RhNbTaTi in F-43m, (110) facet, film thickness 8.9 Å
functional: GAM
electron work function: 4.2 eV

Rh5Sn in Cmmm, (010) surface, 17.4 Å film
functional: r2SCAN+SOC
electron work function: 4.8 eV

BiInS, iodine-for-sulfur substitution in a sheet, 1-in-12 replacement
functional: r²SCAN
remark: doubtful: a missing or small moment may come from starting with too little spin, or none
electron work function: 3.6 eV

oP10-CrB<sub>4</sub>, (001) facet, film thickness 5.7 Å
functional: r²SCAN
electron work function: 4.7 eV

ZnMn<sub>2</sub>C in P6<sub>3</sub>/mmc, (10-10) facet, film thickness 4.9 Å
functional: GGA-PBEsol
electron work function: 4.4 eV

Co<sub>2</sub>RhHf<sub>3</sub> in P4/mmm, (110) facet, film thickness 8.9 Å
functional: N12
remark: doubtful
electron work function: 3.7 eV

In<sub>5</sub>PtY<sub>3</sub> in P-62m, (10-10) facet, film thickness 12.8 Å
functional: GGA-PBEsol
electron work function: 3.7 eV

AuPd<sub>8</sub>Fe<sub>2</sub>, (001)-oriented slab, approximately 12 Å thick, indexed in the ordered unit cell, with Ni on the outermost Pd sites
functional: GGA-PBEsol
electron work function: 4.5 eV

VMo2C2 in R-3m, (11-20) surface, 10.3 Å film
functional: mBEEF
electron work function: 4.1 eV

Ag8In in I4/mmm, (100) surface, 8.7 Å film
functional: vdW-DF2
electron work function: 4.3 eV

InNi<sub>2</sub>Co<sub>2</sub>Sb in P-6m2, (11-20) facet, film thickness 8.5 Å
functional: r²SCAN
remark: not the ground state; doubtful
electron work function: 4.5 eV

Pd2ZnIn2 in P4/mbm, (100) surface, 6.9 Å film
functional: optPBE-vdW
electron work function: 4.5 eV

IrLaGe<sub>2</sub>, (001)-oriented slab, t ≈ 9 Å, outermost Ir atoms replaced with Ni
functional: HSE
electron work function: 3.9 eV

TiSe<sub>2</sub> in Fd-3m, (001) facet, film thickness 7.5 Å
functional: r2SCAN+SOC
electron work function: 5.5 eV

GaAuZr in P6<sub>3</sub>mc, (11-20) facet, film thickness 4.4 Å
functional: optPBE-vdW
electron work function: 4.6 eV

RhRu<sub>5</sub>, (100)-oriented slab, approximately 12 Å in thickness, {10-11}-oriented with respect to the parent hexagonal axes
functional: GGA-PBEsol
electron work function: 5.2 eV

AgMnSe2 in P-3m1, (10-10) surface, 9.8 Å film
functional: r²SCAN
electron work function: 5.5 eV

ZnNiHfMg in F-43m, (110) facet, film thickness 6.7 Å
functional: GGA-PBEsol
electron work function: 4.1 eV

ZnPt<sub>2</sub>Ge<sub>2</sub>, (11-20)-oriented slab, approximately 9 Å thick, indexed in the ordered unit cell, with Pd on the outermost Pt sites
functional: GGA-PBEsol
electron work function: 4.5 eV

CoIrMo<sub>2</sub> in P4/mmm, (110) facet, film thickness 7.6 Å
functional: HISS
electron work function: 4.6 eV

NiCo<sub>2</sub>Rh in P3m1, (11-20) facet, film thickness 6.4 Å
functional: HSE
electron work function: 4.3 eV

Fe2Pd6Cu in Fmmm, (001) surface, 11.6 Å film
functional: HSE
electron work function: 4.7 eV

Sc4Ru2ZnGa in R-3m, (11-20) surface, 11.4 Å film
functional: r²SCAN
electron work function: 3.8 eV

FeLuNO in P4/mmm, (110) facet, film thickness 4.6 Å
functional: r²SCAN
electron work function: 2.6 eV